First-principles data

Be4Zn3CdS2Te6 in Fmm2, no. 42 / DFT (PBEsol) / mean electron effective mass: 0.26 electron masses
VSn2PtS7Te in Cm, no. 8 / DFT (PBEsol) / volume: 23 Å³ per atom
Ti2AlC MAX phase in P63/mmc, Zn substituting for Ti, 1 in 16 / r2SCAN+rVV10 / density of states within about 0.4 eV of the Fermi level: 0.431 states/eV per atom
Ge6Si3C in Cm, no. 8, bismuth substitutional on germanium (site 3 of 6), 1 out of 18 / DFT (PBEsol) (remark: doubtful: it relaxed to a cell whose proportions differ from the given one's by over 8%) / density of states within about 0.4 eV of the Fermi level: 0.189 states/eV per atom
Ca3MgIn4 in P4/mmm, (110) surface, 10.5 Å film / HSEsol (remark: doubtful: the cells may differ in a second way, such as a distortion that only some of them made, so their differences needn't come from the stated change) / density of states within about 0.2 eV of the Fermi level: 0.405 states/eV per atom
CsTiTe2 in C2/c, no. 15 / HSE06 hybrid DFT / mean distance from Te to its 2 nearest neighbours: 2.667 Å
Sr4SiGe3 in Pmm2, no. 25, zinc substitutional on germanium (site 3 of 3), 1 out of 12 / DFT (PBEsol) / substitution energy: 0.9 eV
Ni12AgSn3 in P4/mmm, no. 123, cobalt substitutional on nickel (site 1 of 5), 8.33% Co doping / r2SCAN meta-GGA / density of states within about 0.4 eV of the Fermi level: 0.770 states/eV per atom / spin polarisation near the Fermi level: -35.93 % / net spin moment of the cell: 4.097 μB / largest spin moment on one atom: 2.082 μB
CaSc2Pd2 in P4/mbm, no. 127, neutral calcium vacancy, 30 atoms per supercell, pure elements as reference / r2SCAN+SOC (remark: doubtful: it includes the strain energy of another functional's geometry) / formation energy: 1.0 eV
IrIn5 in I4/mcm, no. 140, neutral indium vacancy (9-fold site), supercell of 24 atoms / r2SCAN meta-GGA / mean outward shift of the defect site's first shell of neighbours: -0.169 Å / largest shift of a host atom: 1.428 Å
KLiMnCl6 in P312, no. 149 / EV93 / calculated band gap: 1.7 eV
HgAlBSnO6 in R3, no. 146 / HSE06 hybrid DFT / hole mass (harmonic mean over directions): 1.660 m_e
CN in Pnnm, no. 58, boron substitutional on carbon, 1 out of 16 / optB88-vdW (remark: doubtful: it includes the strain energy of another functional's geometry) / substitution energy: -2.1 eV
TaV5C6 in C2/m, no. 12, neutral vanadium vacancy (site 3 of 3), 36 atoms per supercell, pure elements as reference / r2SCAN meta-GGA / formation energy: 4.7 eV
Ni12Sn3Bi in P4/mmm, no. 123 / DFT (PBEsol) / density of states within about 0.4 eV of the Fermi level: 0.631 states/eV per atom / shear modulus (Hill average): 83.73 GPa / Young's modulus (Hill average): 218.1 GPa / elastic constant C11: 274.8 GPa / elastic constant C12: 137.9 GPa / elastic constant C13: 140.0 GPa
In5Ga3Te8 in I4/mmm, neutral Ga-on-Te antisite (next to 1 Ga and 5 In), 32-atom cell / r2SCAN meta-GGA / density of states within about 0.4 eV of the Fermi level: 0.361 states/eV per atom